Computed values

Within HISS, W on Ga's site with added H near the interface of amorphous Al2O3 on β-Ga2O3(-201) (0.3 Å into the β-Ga2O3 from interface 1) (remark: one site in one model; not checked against measurements) is found to have a (+1/0) CTL referenced to the VBM of β-Ga2O3 of 4.35 eV. an oxygen vacancy close to the interface between amorphous SiO2 and (-201) β-Ga2O3 (3.0 Å into the β-Ga2O3 from interface 2, at a site bonded to 4 Ga) was studied in r2SCAN meta-GGA (remark: one site in one model; a metastable level in HSE06; the same calculation in HSE06 missed its lab check), where its (+1/0) CTL referenced to the VBM of β-Ga2O3 equals 1.83 eV.